Simulation summary

- InGaZnO4 in the amorphous phase, O atom (bonded to 2 Ga and 2 Zn; 3.00 Å from the defect) at an O vacancy holding one H (charge +1; as H on metal; the missing O was bonded to 1 In and 3 Ga; nearest metals Ga at 2.0 Å, Ga at 2.3 Å, Ga at 2.4 Å, In at 2.5 Å and Ga at 3.7 Å): HSE06 on r²SCAN geometries (remark: such values missed their lab check; a learned potential made the glass) NQCC C_Q for ¹⁷O -4.64 MHz